[DFT-PBEsol] TaNi₂Si₃ in P-4m2: minimum optical phonon frequency ω_min at the Γ point (imaginary modes negative) = 144.8 cm⁻¹
[DFT (r2SCAN)] ZrRu2Sn in Fm-3m, +1% biaxial strain in the (001) plane: minimum optical phonon frequency ω_min at the Γ point (imaginary modes negative) = 179.1 cm⁻¹
[DFT (LDA)] BaGd₂O₃ in P-3m1 (remark: not the ground state): calculated E_gap = 0.00 eV
[DFT (r2SCAN)] CaPdCuGa in R3m: E_f = -0.52 eV atom⁻¹
[PET-OMat-S (machine-learned potential)] PtAuBi₃ in P2₁/m: V/N = 27.0 Å3/atom
[DFT (r2SCAN)] Al2NP in Pmn21, at 3 GPa: calculated E_gap = 0.64 eV
[DFT (LDA)] AgAu₃In₈ in Pm-3m: bulk modulus = 76 GPa
[DFT-PBEsol] SrBaO₄ in C2, at the lattice parameters of SrCaO₄: zero-frequency electronic refractive index (directional average) = 1.966